First-principles data

With DFT (r2SCAN), we obtain for SnZrRa2O6 (Fm-3m) a static dielectric constant κ of 22.
With DFT-PBEsol, we obtain for Au3KS2 (P-3m1) a Debye characteristic temperature from elastic data of 101.7 K.